{"compound": "hexagonal GaTe", "space_group": "P6₃/mmc", "system": "under 4 GPa pressure", "method": "rev-vdW-DF2", "D(E) averaged from about 0.2 eV below to about 0.2 eV above E_F [states/eV per atom]": 0.037}
{"compound": "Mo₂Ga₂C", "space_group": "P6₃/mmc", "system": "[0001] axis strained uniaxially by -1.6%", "method": "LDA", "D(E) averaged from about 0.2 eV below to about 0.2 eV above E_F [states/eV per atom]": 0.430}
{"compound": "ZrTi₂VC₄", "space_group": "C2/m", "system": "-2.4% equibiaxial strain in (001)", "method": "AM05", "remark": "doubtful: the average over energy may be far from the value at the Fermi level itself, and can even change the other way", "D(E) averaged from about 0.2 eV below to about 0.2 eV above E_F [states/eV per atom]": 0.291}
{"compound": "MnRu₂In₃", "space_group": "P4/mmm", "system": "lattice fixed to that of MnCo₂In₃", "method": "LDA", "D(E) averaged from about 0.2 eV below to about 0.2 eV above E_F [states/eV per atom]": 0.735, "spin polarization near the Fermi level [%]": -16.66, "largest on-site spin moment [μB]": 2.364, "spin-orbit-induced magnetic anisotropy energy (positive for an easy axis) [meV/atom]": 0.010, "uniaxial magnetocrystalline anisotropy constant K_u (positive for easy axis) [MJ/m³]": 0.107, "atomic orbital magnetic moment (most magnetic element) [μB]": 0.037}